DFT results

Ca2GaAl in R3m by HSE06+D3(BJ) -> bulk modulus B 31 GPa
CsSiO6I in P312, trigonal by SevenNet-0 (machine-learned potential) -> bulk modulus B 53 GPa
hexagonal close-packed Ru by r²SCAN -> bulk modulus B 341 GPa [experiment: bulk modulus = 320.8 GPa (hcp)]
NiPt5Co2 in I4/mmm, tetragonal by EAM (force field) -> bulk modulus B 252 GPa